Simulation summary

hexagonal Hf$_2$V$_3$Fe(10$\bar{1}$0) slab in P6$_3$/mmc, 13.3 Å slab / HSEsol (remark: doubtful: it includes the strain energy of another functional's geometry) / surface energy σ: 2.62 J/m^2
trigonal CsSrSbBr$_6$ in P312 / DFT (r2SCAN) / mean atomic volume: 44.5 Å³ per atom
tetragonal Y$_5$IrZn$_4$(1 1 0) slab in P4/mmm, 9.9 Å slab / DFT (LDA) / density of states within about 0.2 eV of the Fermi energy: 0.850 states/eV per atom
tetragonal Sr$_2$Au$_2$Sb in P4/mbm / DFT (LDA) / enthalpy of formation: -0.80 eV atom⁻¹
Ba2Pd3AgIn4 in C222, neutral Ba vacancy, 30-atom cell / DFT (PBEsol) / density of states within about 0.4 eV of the Fermi energy: 0.567 states/eV per atom
Al2SiGeO6 in P31m / DFT (PBEsol) / m$_e$*: 0.45 mₑ
trigonal Sc$_2$In$_3$GaN$_6$ in P3m1, indium-site mercury (site 1 of 3), substitution level 1/9 / DFT (r2SCAN) / ΔE$_{sub}$: 3.53 eV
orthorhombic aluminium oxide in Pbcn, oxygen-site selenium (site 1 of 2), substitution level 1/24 / DSH / calculated largest gap near E$_F$: 6.622 eV / calculated highest occupied to lowest unoccupied eigenvalue gap: 6.622 eV [lab value: undoped Al2O3 (hR10, R-3c): band gap 8.7 eV (ceramic, >99% purity)]
tetragonal Ti$_3$Ru$_2$Cu in P4/mmm, copper-site gold, substitution level 1/4 / hybrid DFT (HSE06) / ΔE$_{sub}$: -0.69 eV
monoclinic TiNbCo$_8$Cu$_2$ in Cm / DFT (PBEsol) / density of states within about 0.4 eV of the Fermi energy: 1.364 states/eV per atom / spin polarization P close to the Fermi level: -36.71 % / largest on-site spin moment: 1.334 μB
tetragonal Ba$_5$Sn$_2$Bi in I4/mcm, neutral tin vacancy, 32-site supercell / DFT (PBEsol) / density of states within about 0.4 eV of the Fermi energy: 0.695 states/eV per atom
monoclinic AgAu$_3$Sb$_4$Te$_4$ in Cm / DFT (r2SCAN) / mean atomic volume: 28.5 Å³ per atom
orthorhombic Cu$_4$Mg$_2$SiGeSe$_4$S$_4$ in Amm2 / PBEsol+U (remark: doubtful: it includes the strain energy of another functional's geometry) / excess enthalpy over a mechanical mixture of Amm2 Cu$_4$Mg$_2$SiGeS$_8$ and Amm2 Cu$_4$Mg$_2$SiGeSe$_8$: 6.753 meV/atom
CuAgBa$_2$Te$_2$F$_2$ in P$\bar{4}$m2, Sb$_\text{Te}$, 1 out of 8 / hybrid DFT (HSE06) / calculated largest gap near E$_F$: 1.992 eV / calculated highest occupied to lowest unoccupied eigenvalue gap: 0.000 eV
ZnBi2O4 in C2/m, (010) surface, 6.8 Å film / hybrid DFT (HSE06) / calculated energy band gap: 3.44 eV
hexagonal SrTa$_4$O$_{11}$ in P6$_3$22, tantalum-site scandium (site 1 of 2), substitution level 1/8 / DFT (PBEsol) / ΔE$_{sub}$: 4.18 eV